| formula | symmetry | system | functional | remark | result |
|---|---|---|---|---|---|
| AgIn3P2Te2 | P-4m2, #115 | - | r²SCAN+rVV10 and r²SCAN | - | hole polaron mass 0.46 m_e |
| cryolite-type sodium hexafluoronickelate(III) | - | - | r²SCAN+U | - | net moment 0.10 μB per atom |
| Sr3GaN3 | P63/m, #176 | Ga self-interstitial (Ga_i) | r²SCAN with HSE06 band edges | further charges may be stable | transition level above valence band (+3/+2) 0.23 eV |
| ordered K1.5Na0.5ThO3 | C2/c, #15 | vanadium substituting for Th, 4e Wyckoff site, (x, y, z) = (0, 0.25, 0.25) | r²SCAN with HSE06 band edges | - | emission width at 300 K (hole capture at charge 0) 0.64 eV |
| GaN covered by amorphous Al0.9Er0.1O1.5 | - | - | r²SCAN | a learned potential made the glass | insulator density 3.736 g/cm³; insulator's optical permittivity 2.818 |
| K2NiF4-type dicalcium germanate | I4/mmm, #139 | Ge self-interstitial (Ge_i) | r²SCAN with HSE06 band edges | - | zero phonon line (hole capture at charge 0) 3.01 eV; relaxation energy (hole capture at charge 0) 1.96 eV; emission peak if radiative (hole capture at charge 0) 1.05 eV |
| Sr2MnHfS5 | Cmc21, #36 | - | r²SCAN | - | slowest magnon speed 0.36 km/s |
| LaIrCuIn5 | Imm2, #44 | 193Ir Mössbauer spectroscopy | r²SCAN | - | quadrupole splitting (Ir) -0.26 mm/s; field gradient Vzz (Ir) -1.56 ×10²¹ V/m²; field gradient's asymmetry (Ir) 0.80 |